First-principles data

[r2SCAN meta-GGA] LaMg2As2 (space group P-3m1): magnetic moment = 0.0 μ_B/atom
[r2SCAN meta-GGA] Heusler ScPd2Sn (space group Fm-3m): magnetic moment = 0.0 μ_B/atom
[HSE06 hybrid DFT] SnGe2O6 (space group C2/m): magnetic moment = 0.0 μ_B/atom
[DFT (PBE)] orthorhombic TiIrGa (space group Pnma): magnetic moment = 0.0 μ_B/atom
[r²SCAN+rVV10] orthorhombic magnesium hydroxide fluoride (Mg(OH)F) (space group Pnma): magnetic moment = 0.0 μ_B/atom
[r²SCAN+rVV10] K4Te3 (space group R-3m): magnetic moment = 0.0 μ_B/atom
[r²SCAN+rVV10] rhombohedral Ca₂RuRh₃ (space group R3̄m): magnetic moment = 0.3 μ_B/atom
[DFT-LDA] cubic Lu₂RhIr (space group Fm3̄m): magnetic moment = 0.0 μ_B/atom
[r²SCAN+rVV10] triclinic Pr₂SiO₄(CN₂) (space group P1̄) (remark: 4f moments left out): magnetic moment = 0.0 μ_B/atom
[DFT (PBEsol)] half-Heusler MgPdSb: magnetic moment = 0.0 μ_B/atom
[r²SCAN+rVV10] monoclinic NaTaSeF₄ (space group Pm): magnetic moment = 0.0 μ_B/atom
[r²SCAN+rVV10] tetragonal BaAl₂Ge₂ (space group I4/mmm): magnetic moment = 0.0 μ_B/atom
[r2SCAN meta-GGA] Ti6CO2 (space group P-31m): magnetic moment = 0.0 μ_B/atom
[r2SCAN meta-GGA] orthorhombic NaAuTe (space group Cmme): magnetic moment = 0.0 μ_B/atom
[r²SCAN+rVV10] tetragonal BaCdSbH (space group P4/nmm): magnetic moment = 0.0 μ_B/atom
[r²SCAN+rVV10] monoclinic potassium germanium tribromide (KGeBr₃) (space group Cc): magnetic moment = 0.0 μ_B/atom
[rev-vdW-DF2] Na3HO (space group P63mc): magnetic moment = 0.0 μ_B/atom
[r2SCAN meta-GGA] tetragonal Zr₂MoPd (space group P4/mmm): magnetic moment = 0.0 μ_B/atom
[r2SCAN meta-GGA] Sc6Pb5 (space group Ibam): magnetic moment = 0.0 μ_B/atom
[r2SCAN meta-GGA] rhombohedral LuAl₃(BO₃)₄ (space group R32): magnetic moment = 0.0 μ_B/atom
[r²SCAN+rVV10] tetragonal BaNi₂P₄: magnetic moment = 0.0 μ_B/atom
[r²SCAN+rVV10] Cs2RbBiCl6 (space group R-3): magnetic moment = 0.0 μ_B/atom
[r²SCAN+rVV10] orthorhombic potassium azide (KN₃) (space group Pnnm): magnetic moment = 0.0 μ_B/atom
[r2SCAN meta-GGA] CuGaGe2P4 (space group Pc): magnetic moment = 0.0 μ_B/atom
[r²SCAN+D3] orthorhombic BeCH₄Cl₂ (space group Ama2): magnetic moment = 0.0 μ_B/atom
[r²SCAN+rVV10] NaAcSb2 (space group P21/m): magnetic moment = 0.0 μ_B/atom
[r²SCAN+rVV10] NaCa2ScO4 (space group Cm): magnetic moment = 0.0 μ_B/atom
[DFT (PBE)] RbAgZn (space group P4/nmm): magnetic moment = 0.0 μ_B/atom
[r²SCAN+rVV10] trigonal Li₂Mg₂O(O₂)₂ (space group P3̄m1): magnetic moment = 0.0 μ_B/atom
[r2SCAN meta-GGA] Ta2VSiC (space group Cmcm): magnetic moment = 0.0 μ_B/atom
[r²SCAN+rVV10] tetragonal BaPb₄Se₅ (space group I4/m): magnetic moment = 0.0 μ_B/atom
[r2SCAN meta-GGA] tetragonal SrSnBi₂ (space group P4/mmm): magnetic moment = 0.0 μ_B/atom